Calculated properties

amorphous WO3 with 4.1 OH per nm² (a model of tungsten's native oxide), carrying the product of O-H* + Ru(dmpd)2 → O-Ru(dmpd)* + Hdmpd, H2 adsorbed, 1.46 nm² cell by r2SCAN+rVV10 (remark: one patch of a glass that a learned potential made; the precursor's own reaction is doubtful) → shortest distance from the molecule's H to the surface's Ru 1.72 Å, elongation of the molecule's most stretched H-H bond on adsorption 15 %, net Bader charge of the adsorbed molecule 0.03 e
bare ruthenium(0001), bis(ethylcyclopentadienyl)ruthenium adsorbed on a full inhibitor layer of phenol (bound by phenol → C6H5O* + ½ H2; 2.5 per nm²), less one molecule per cell,, 1.57 nm² cell by r2SCAN+rVV10 → shortest distance from the molecule's H to the surface's Ru 2.14 Å, height of the precursor's Ru above the undisturbed layer's top heavy atom 2.6 Å, net Bader charge of the adsorbed molecule -0.03 e
a-TiO$_2$ (4.1 OH/nm²) bearing O-Ru(EtCp)* formed by O-H* + Ru(EtCp)(NC4H4) → O-Ru(EtCp)* + C4H4NH, H2 adsorbed, 1.46 nm² cell by r2SCAN+rVV10 (remark: one patch of a glass that a learned potential made) → shortest distance from the molecule's H to the surface's Ru 1.71 Å, elongation of the molecule's most stretched H-H bond on adsorption 19 %, net Bader charge of the adsorbed molecule -0.05 e
β-Si3N4(0001) with 6.0 OH and 6.0 NH per nm², carrying the product of O-H* + RuCp2 → O-Ru(C5H5)* + CpH, H2 adsorbed, 1.50 nm² cell by r2SCAN+rVV10 (remark: the slab has a lower form) → shortest distance from the molecule's H to the surface's Ru 1.73 Å, elongation of the molecule's most stretched H-H bond on adsorption 15 %, net Bader charge of the adsorbed molecule -0.02 e